Task: estimate the DFT-LDA result for InSb-I (110) (thickness t = 14.1 Å) (remark: doubtful: it includes the strain energy of another functional's geometry).
Answer: surface formation energy 0.51 J m⁻²

Task: estimate the PET-OMAD-S (machine-learned potential) result for InGaS3 (001) (C2/m) (thickness t = 14.0 Å).
Answer: surface formation energy 0.71 J m⁻²

Q: What does SevenNet-0 (machine-learned potential) give for bcc In (110) (thickness t = 21.5 Å)?
A: The surface formation energy is 0.22 J m⁻².
In the lab, In (I4/mmm) shows a mean surface energy of 0.63 J/m² (generally measured just below melting point).

Task: estimate the DFT (PBEsol) result for CoCu5 (001) (P2/m) (thickness t = 18.5 Å).
Answer: surface formation energy 1.70 J m⁻²

Task: estimate the DFT (PBEsol) result for Al3P2As (11-20) (P3m1) (thickness t = 3.9 Å).
Answer: surface formation energy 0.75 J m⁻²

Q: What does vdW-DF2 give for chalcopyrite AgGaSe2 (110) (thickness t = 8.4 Å) (remark: doubtful: it includes the strain energy of another functional's geometry)?
A: The surface formation energy is 0.26 J m⁻².

Task: estimate the DFT (PBE) result for NiAs-type IrSn (10-10) (P63/mmc) (thickness t = 10.4 Å) (remark: doubtful: it includes the strain energy of another functional's geometry).
Answer: surface formation energy 1.17 J m⁻²

Q: What does DFT (PBE) give for the (010) surface of SnGeSTe (Cm) (8.4 Å film)?
A: The surface formation energy is 0.21 J m⁻².

Q: What does PET-OMat-S (machine-learned potential) give for the (010) surface of FeCo2Pt (C2/m) (7.7 Å film)?
A: The surface formation energy is 2.25 J m⁻².

Q: What does DFT (PBEsol) give for Al2CS (11-20) (P3m1) (thickness t = 3.4 Å)?
A: The surface formation energy is 1.05 J m⁻².

Q: What does EAM (force field) give for NiCuAl (11-20) (P3m1) (thickness t = 5.3 Å)?
A: The surface formation energy is 1.54 J m⁻².

Task: estimate the DFT (PBEsol) result for ZnAg3 (0001) (P63/mmc) (thickness t = 9.3 Å).
Answer: surface formation energy 0.98 J m⁻²

Q: What does DFT (r2SCAN) give for the (010) surface of Sn4GeS3Te2 (R3m) (4.2 Å film) (remark: doubtful: it includes the strain energy of another functional's geometry)?
A: The surface formation energy is 0.07 J m⁻².

Task: estimate the DFT (r2SCAN) result for ε-FeSi-type NiSi (001) (thickness t = 6.8 Å) (remark: doubtful: it includes the strain energy of another functional's geometry).
Answer: surface formation energy 1.03 J m⁻²

Q: What does DFT (PBEsol) give for ordered ZnS0.6Se0.4 (11-20) (R3m) (thickness t = 7.7 Å)?
A: The surface formation energy is 0.42 J m⁻².

Q: What does DFT (PBEsol) give for TlAlSSe (11-20) (R3m) (thickness t = 5.5 Å)?
A: The surface formation energy is 0.31 J m⁻².

Task: estimate the MACE-MPA-0 (machine-learned potential) result for NbW2 (010) (Fmmm) (thickness t = 4.5 Å).
Answer: surface formation energy 2.76 J m⁻²

Q: What does PET-OMAD-S (machine-learned potential) give for PtPd (110) (I41/amd) (thickness t = 7.0 Å)?
A: The surface formation energy is 2.04 J m⁻².

Q: What does MACE-MPA-0 (machine-learned potential) give for AgTaO3 (11-20) (R-3c) (thickness t = 8.2 Å)?
A: The surface formation energy is 0.86 J m⁻².

Q: What does DFT-LDA give for the (100) surface of Y4SeSTe4 (Imm2) (6.7 Å film)?
A: The surface formation energy is 0.75 J m⁻².

Task: estimate the MACE-MPA-0 (machine-learned potential) result for PdNiGe (010) (Amm2) (thickness t = 11.1 Å).
Answer: surface formation energy 1.43 J m⁻²

Q: What does DFT-LDA give for HfOS (001) (P213) (thickness t = 11.3 Å) (remark: doubtful: it includes the strain energy of another functional's geometry)?
A: The surface formation energy is 1.96 J m⁻².

Q: What does PBE+D3(BJ) give for Ca2SnO4 (010) (Pbam) (thickness t = 4.8 Å) (remark: doubtful: it includes the strain energy of another functional's geometry)?
A: The surface formation energy is 1.67 J m⁻².

Task: estimate the DFT-LDA result for dhcp Ag (0001) (thickness t = 7.0 Å) (remark: doubtful: the k-mesh, or the interpolation on it, may be too coarse).
Answer: surface formation energy 1.20 J m⁻²
Experimentally, Ag (Fm-3m) has a mean surface energy of 1.12 J/m² (at the melting point).

Task: estimate the DFT (PBE) result for NaSn2As2 (11-20) (R-3m) (thickness t = 6.1 Å).
Answer: surface formation energy 0.55 J m⁻²

Q: What does DFT (PBEsol) give for ordered W0.25Mo0.75 (010) (Cmmm) (thickness t = 6.7 Å)?
A: The surface formation energy is 3.27 J m⁻².

Task: estimate the MACE-MPA-0 (machine-learned potential) result for Y2ScNbO7 (010) (Cm) (thickness t = 9.6 Å).
Answer: surface formation energy 1.24 J m⁻²

Task: estimate the DFT (r2SCAN) result for ordered In0.5Ga0.5P0.5As0.5 (11-20) (R3m) (thickness t = 8.1 Å) (remark: doubtful: it includes the strain energy of another functional's geometry).
Answer: surface formation energy 0.57 J m⁻²

Q: What does RPBE give for RhCuAl2 (110) (P4/mmm) (thickness t = 8.4 Å) (remark: doubtful: it includes the strain energy of another functional's geometry)?
A: The surface formation energy is 1.32 J m⁻².

Q: What does PET-OMat-S (machine-learned potential) give for ordered TiGe0.5Si1.5 (100) (C2) (thickness t = 6.3 Å)?
A: The surface formation energy is 1.67 J m⁻².

Task: estimate the PET-OMAD-S (machine-learned potential) result for GaP (0001) (R-3m) (thickness t = 12.9 Å).
Answer: surface formation energy 1.20 J m⁻²
Experiment gives GaP (F-43m) a surface energy of 1.5 J/m² (single crystal, (110) face, indentation bend fracture).

Task: estimate the DFT-LDA result for ordered AlSe0.5S0.5 (100) (Pmn21) (thickness t = 9.4 Å) (remark: doubtful: it includes the strain energy of another functional's geometry).
Answer: surface formation energy 0.72 J m⁻²